Computed values

## amorphous InGaZnO4 of low density (5.24 g/cm³), O atom (neighbours Ga at 1.88 Å (which has 4 O), In at 1.99 Å (4 O), Zn at 2.01 Å (4 O)), defect-free, quenched sample 3, 1 eV broadening, energy scale calibrated to ZnO's measured peak
LAK with a full core hole on r2SCAN geometries results
remark: not checked against measurements; a learned potential made the glass
O K-edge XAS peak cross-section (1st of 3 peaks): 0.37 Mb
O K-edge absorption cross section at the 2nd of 3 peaks: 1.04 Mb
O K-edge absorption cross section at the 3rd of 3 peaks: 0.46 Mb